bare Si(100) slab with p(2×2) dimer buckling, C atom (bonded to 2 C and N) of intact adsorbed aniline, coverage 0.85 per nm² by HSE06 ΔSCF on r²SCAN+rVV10 geometries (remark: less sure, as electrons probably drifted into a level that the hole pulls down) -> C 1s core ionization energy (relative to the vacuum level of the surface with no adsorbate, calibrated using one experimental peak) 290.92 eV
α-silicon nitride (space group P31c, trigonal), Zn interstitial (Zn_i) by DD-RSH-CAM (remark: a lower state may be missing; the guest may have taken a host atom's site; this method missed its lab check) -> (0/-3) transition level above the valence band 6.05 eV, (0/-3) transition level below the conduction band 1.20 eV
rock-salt magnesium oxide, Mn replacing Mg (Mn_Mg), charge +2, 3 unpaired electrons, no free-carrier scattering by r²SCAN + T-matrix and Boltzmann transport (remark: this method missed its lab check on dopants that give free carriers; the defect's scattering is probably a little low; leaves out scattering by the defect's spin or reorientation) -> threshold defect concentration (10% decrease in lattice thermal conductivity κ_lat, 300 K) 4.9e+19 cm^-3, threshold defect concentration (50% decrease in lattice thermal conductivity κ_lat, 300 K) 8.9e+20 cm^-3
As2Se3 (space group C2/m), Br on Se's site, on the 4i site with 3 As neighbours at a mean 2.62 Å by r²SCAN+rVV10 with HSE06 band edges (remark: this method missed its lab check) -> upper limit of the stable charge-state range 1 e, lowest stable charge state -1 e